Q: What does transition-state theory on rev-vdW-DF2//r2SCAN+rVV10 give for the reaction [C8H18O3P]* + Mo(CO)6 → [C8H18O3P]Mo(CO)5* + CO at a full inhibitor layer of octylphosphonic acid (bound by OctPO3H2 → PC8H18O3* + ½ H2; 5.0 per nm²) on bare TiN(100) slab (A = 1.78 nm², P = 10 Pa) (remark: not checked against measurements; from a constrained structure, not a true saddle; with estimated vibrations)?
A: The log10 of the reactive sticking probability at 250 °C is -42.9.

Q: What does transition-state theory on optB88-vdW//r2SCAN+rVV10 give for the reaction Mo(CO)6 → Mo(CO)5* + CO on (-111) facet of monoclinic HfO2 bearing 2.3 terminal and 6.9 bridging chlorine atoms per square nanometer (A = 1.31 nm², P = 10 Pa) (remark: not checked against measurements; includes the strain of a crowded layer)?
A: The activation energy from the local Arrhenius slope for gaseous product desorption at 250 °C is 0.12 eV and the log10 k_des (k_des in s⁻¹) for the gaseous product at 250 °C is 12.4.

Task: estimate the transition-state theory on r2SCAN+rVV10 result for TiI4 adsorbed on a full inhibitor layer of (dimethylamino)trimethylsilane (bound by SiMe3(NMe2) + H* → SiC3H9* + C2H7N; 2.8 per nm²) on amorphous SiO2 surface with an OH density of 4.1 nm⁻² (A = 1.45 nm², P = 10 Pa) (remark: not checked against measurements; one patch of a glass that a learned potential made; the slab has a lower form; with estimated vibrations).
Answer: log10(θ) at adsorption-desorption equilibrium for the intact molecule, 400 °C, reactions ignored -11.0

Task: estimate the transition-state theory on optB88-vdW//r2SCAN+rVV10 result for the reaction MoO2Cl2 → MoO2Cl* + Cl* at a full inhibitor layer of aniline (bound by aniline → C6H6N* + ½ H2; 3.7 per nm²) on clean Cu(110) (A = 1.08 nm², P = 10 Pa) (remark: not checked against measurements; an inhibitor lifts off the surface, over an unknown barrier; from a constrained structure, not a true saddle; includes a rearrangement of the surface; the inhibitors move aside, over an unknown barrier; the top may be a constrained point on the way into the layer; with estimated vibrations).
Answer: log10 of the net rate per site in s⁻¹ at 250 °C, ignoring competing reactions -10.2, log10 of the net rate per site in s⁻¹ at 400 °C, ignoring competing reactions -8.0 and log10 of the net rate per site in s⁻¹ at 550 °C, ignoring competing reactions -6.6